Simulation summary

1. gas-phase oxidative addition Ir(acac)(cod) + N2H4 → Ir(acac)(NH2)2(cod), acac: acetylacetonate, cod: 1,5-cyclooctadiene: transition-state theory with Eckart tunneling on PBE0-D3(BJ)//ωB97X-D3(BJ) (remark: the same calculation in ωB97M-V missed its lab check on rates; spin-contaminated; may be far slower at low pressure) log₁₀ of the rate coefficient in cm³ molecule⁻¹ s⁻¹ at 100 °C in the high-pressure limit -39.1, log₁₀ of the rate coefficient in cm³ molecule⁻¹ s⁻¹ at 200 °C in the high-pressure limit -33.9, log₁₀ of the rate coefficient in cm³ molecule⁻¹ s⁻¹ at 300 °C in the high-pressure limit -30.5, log₁₀ of the rate coefficient in cm³ molecule⁻¹ s⁻¹ at 400 °C in the high-pressure limit -28.1
2. gas-phase oxidative addition of GeH<sub>4</sub> to the acetylacetonate complex Rh(C<sub>2</sub>H<sub>4</sub>)<sub>2</sub>(acac), yielding RhH(C<sub>2</sub>H<sub>4</sub>)<sub>2</sub>(GeH<sub>3</sub>)(acac), acac: acetylacetonate: transition-state theory with Eckart tunneling on r2SCAN-D4//ωB97X-D3(BJ) (remark: the same calculation in ωB97M-V missed its lab check on rates; may be far slower at low pressure) log₁₀ of the rate coefficient in cm³ molecule⁻¹ s⁻¹ at 100 °C in the high-pressure limit -17.6, log₁₀ of the rate coefficient in cm³ molecule⁻¹ s⁻¹ at 200 °C in the high-pressure limit -16.7, log₁₀ of the rate coefficient in cm³ molecule⁻¹ s⁻¹ at 300 °C in the high-pressure limit -16.2, log₁₀ of the rate coefficient in cm³ molecule⁻¹ s⁻¹ at 400 °C in the high-pressure limit -15.7